Formula; Space group; System; Theory; Remark; Conduction-band effective mass [m0]; experiment
ScTlS2; P63/mmc; +2.4% biaxial strain in the (10-10) plane, other dimensions held; TPSS; doubtful; 1.33; -
Ta2LiKO6; No. 155; -; DFT (PBE); -; 0.48; -
HgMg2O3; No. 71; -; mBJ; -; 0.33; -
Al2InN3; No. 36; -; GLLB-SC; -; 0.29; -
MnCd3S4; No. 38; -; DFT (PBE); -; 0.10; -
GeSnO4; F-43m; -; DFT (LDA); -; 0.28; -
GaAg2LuO4; No. 2; P-1 ordering; DFT (PBE); -; 0.39; -
PbZrO3; Pm-3m; -; r2SCAN+SOC; -; 0.30; -
zirconium disulfide (ZrS2); No. 14; biaxially strained by -2.4% in the (001) plane; DFT (PBEsol); -; 0.46; -
LiHNb2O6; No. 146; -; DFT (PBEsol); -; 1.67; -
SnPbO2; -; 2D sheet, uniaxially strained in-plane by +2%, normal to a shortest lattice vector; optB88-vdW; -; 0.50; -
rutile titanium dioxide; -; biaxially strained by -0.75% in the (001) plane; DFT (PBEsol); doubtful; 0.83; unstrained TiO2 (anatase, I41/amd): electron mass 1 m_e (approximate)